Calculated properties

PBEsol against the same structure relaxed again gives bcc elemental tantalum (compare: structure) a PBEsol energy above the lower-energy polymorph reported for this attempt of -13 meV atom⁻¹. PBEsol against the same structure relaxed again predicts that B2 AuZn (compare: structure) has a PBEsol energy above the lower-energy polymorph reported for this attempt of 5 meV atom⁻¹. PBEsol against the same structure relaxed again predicts that DyTl (space group Pm-3m) (compare: structure) has a PBEsol energy above the lower-energy polymorph reported for this attempt of -28 meV atom⁻¹.